DFT results

Fe2Ge [I4/mmm], (110) surface, 10.8 Å film
functional: r2SCAN
near-Fermi-level density of states (DOS, window half-width ≈ 0.2 eV): 0.497 states/eV per atom
spin polarization near the Fermi level: -37.92 %
largest local magnetic moment (spin contribution): 2.841 μB

CrAl8(001) slab [I4/mmm], 7.8 Å thick film
functional: PBEsol
near-Fermi-level density of states (DOS, window half-width ≈ 0.2 eV): 0.500 states/eV per atom
largest local magnetic moment (spin contribution): 3.250 μB

SrPd4Si4(100) slab [I4/m], 8.3 Å thick film
functional: mBEEF
near-Fermi-level density of states (DOS, window half-width ≈ 0.2 eV): 0.256 states/eV per atom

Ti2WSi2 [P4/mbm]
functional: r2SCAN
near-Fermi-level density of states (DOS, window half-width ≈ 0.2 eV): 0.370 states/eV per atom

NbW4Mo(11-20) slab [P3m1], 6.7 Å thick film
functional: r2SCAN+SOC
remark: doubtful
near-Fermi-level density of states (DOS, window half-width ≈ 0.2 eV): 0.818 states/eV per atom

Ti3AgTe6(10-10) slab [R-3], 7.6 Å thick film
functional: GAM
near-Fermi-level density of states (DOS, window half-width ≈ 0.2 eV): 0.711 states/eV per atom

CoCuInBi(110) slab [Pmc21], 6.4 Å thick film
functional: r2SCAN
near-Fermi-level density of states (DOS, window half-width ≈ 0.2 eV): 0.471 states/eV per atom
spin polarization near the Fermi level: -23.78 %
largest local magnetic moment (spin contribution): 1.518 μB

Pd3Ge4(11-20) slab [R-3m], 3.9 Å thick film
functional: LDA
remark: doubtful
near-Fermi-level density of states (DOS, window half-width ≈ 0.2 eV): 0.504 states/eV per atom

RuRhCoAl [P3m1], (11-20) surface, 8.2 Å film
functional: r2SCAN
near-Fermi-level density of states (DOS, window half-width ≈ 0.2 eV): 0.732 states/eV per atom
spin polarization near the Fermi level: -25.34 %
largest local magnetic moment (spin contribution): 2.250 μB

BaIr2As2(100) slab [I4/mmm], 6.1 Å thick film
functional: HISS+SOC
near-Fermi-level density of states (DOS, window half-width ≈ 0.2 eV): 0.312 states/eV per atom

Zr2MoGe2(100) slab [P4/mbm], 10.2 Å thick film
functional: PBEsol
near-Fermi-level density of states (DOS, window half-width ≈ 0.2 eV): 0.846 states/eV per atom

CoNi2Cu(100) slab [I4/mmm], 3.5 Å thick film
functional: LDA
near-Fermi-level density of states (DOS, window half-width ≈ 0.2 eV): 1.121 states/eV per atom
spin polarization near the Fermi level: -63.96 %
largest local magnetic moment (spin contribution): 1.596 μB

SrPdSb [P-6m2]
functional: r2SCAN
near-Fermi-level density of states (DOS, window half-width ≈ 0.2 eV): 0.504 states/eV per atom
average band velocity magnitude at EF: 6.092 10⁵ m/s

CoNi4Cu(101) slab [P4/mmm], 4.8 Å thick film
functional: PBEsol
near-Fermi-level density of states (DOS, window half-width ≈ 0.2 eV): 1.420 states/eV per atom
spin polarization near the Fermi level: -75.35 %
largest local magnetic moment (spin contribution): 1.880 μB

TiTa2Mo6(10-10) slab [P-31m], 13.3 Å thick film
functional: BEEF-vdW
near-Fermi-level density of states (DOS, window half-width ≈ 0.2 eV): 0.847 states/eV per atom

LaCo2(11-20) slab [P6/mmm], 3.9 Å thick film
functional: HISS
remark: doubtful: the cells may be in different spin or electronic states, so their differences needn't come from the stated change
near-Fermi-level density of states (DOS, window half-width ≈ 0.2 eV): 0.211 states/eV per atom
spin polarization near the Fermi level: 92.36 %
largest local magnetic moment (spin contribution): 1.920 μB

CoPt4Zn(110) slab [P4/mmm], 5.8 Å thick film
functional: PBEsol
near-Fermi-level density of states (DOS, window half-width ≈ 0.2 eV): 1.183 states/eV per atom
spin polarization near the Fermi level: -28.81 %
largest local magnetic moment (spin contribution): 2.070 μB

Mg4Zn3(0001) slab [P63/m], 4.6 Å thick film
functional: r2SCAN
remark: doubtful: the k-mesh, or the interpolation on it, may be too coarse
near-Fermi-level density of states (DOS, window half-width ≈ 0.2 eV): 0.260 states/eV per atom

Sc3GeTe2(001) slab [Fddd], 18.0 Å thick film
functional: HSE06
near-Fermi-level density of states (DOS, window half-width ≈ 0.2 eV): 0.355 states/eV per atom

YbNiGa [Pnma], (001) surface, 11.0 Å film
functional: HSEsol
near-Fermi-level density of states (DOS, window half-width ≈ 0.2 eV): 0.490 states/eV per atom

IrO2 [P42/mnm], (100) surface, 11.2 Å film
functional: r2SCAN
near-Fermi-level density of states (DOS, window half-width ≈ 0.2 eV): 0.788 states/eV per atom

La2CuSn6(010) slab [Amm2], 8.9 Å thick film
functional: HSE06
near-Fermi-level density of states (DOS, window half-width ≈ 0.2 eV): 0.383 states/eV per atom

L1₂-ordered Pd3Ag(111) slab, 9.0 Å thick film
functional: rMS-RPBEl
near-Fermi-level density of states (DOS, window half-width ≈ 0.2 eV): 1.183 states/eV per atom

VPd2Ag(110) slab [P4/mmm], 5.9 Å thick film
functional: r2SCAN
near-Fermi-level density of states (DOS, window half-width ≈ 0.2 eV): 0.883 states/eV per atom

Sc3Ru2Co(010) slab [Cmmm], 19.9 Å thick film
functional: LDA
near-Fermi-level density of states (DOS, window half-width ≈ 0.2 eV): 0.813 states/eV per atom

HfAuAg(100) slab [P4/nmm], 8.6 Å thick film
functional: PBEsol
near-Fermi-level density of states (DOS, window half-width ≈ 0.2 eV): 0.644 states/eV per atom

ZrNiSi2(001) slab [Cmcm], 5.7 Å thick film
functional: r2SCAN
near-Fermi-level density of states (DOS, window half-width ≈ 0.2 eV): 0.616 states/eV per atom

AuAsTe(100) slab [C2/m], 5.9 Å thick film
functional: r2SCAN
remark: doubtful
near-Fermi-level density of states (DOS, window half-width ≈ 0.2 eV): 0.383 states/eV per atom

VCo4Al5(110) slab [P4/mmm], 7.9 Å thick film
functional: LDA
near-Fermi-level density of states (DOS, window half-width ≈ 0.2 eV): 0.724 states/eV per atom

indium antimonide-IV(110) slab [Cmcm], 13.0 Å thick film
functional: LDA
remark: doubtful
near-Fermi-level density of states (DOS, window half-width ≈ 0.2 eV): 0.501 states/eV per atom

HfZrZn4 [Immm], (100) surface, 4.3 Å film
functional: OFR2
near-Fermi-level density of states (DOS, window half-width ≈ 0.2 eV): 1.278 states/eV per atom

Mg6Ir2Rh, thin (0001)-oriented layer, thickness ≈ 8 Å, indices referred to the ordered cell, In substituted for the outermost Mg
functional: optB88-vdW
near-Fermi-level density of states (DOS, window half-width ≈ 0.2 eV): 0.276 states/eV per atom